{"formula": "Al₅Co₄Ta", "sg": "P4/mmm, #123", "xc": "SevenNet-0 (machine-learned potential)", "arithmetic mean of the Voigt and Reuss shear moduli [GPa]": 55.55, "E_Hill [GPa]": 152.8, "stiffness matrix element C11 [GPa]": 243.3, "stiffness matrix element C12 [GPa]": 181.5, "stiffness matrix element C13 [GPa]": 184.1, "stiffness matrix element C33 [GPa]": 251.7}
{"formula": "Ge2BiGaSe5", "sg": "Cm", "xc": "PET-OMat-S (machine-learned potential)", "V/N [A^3/atom]": 29.1}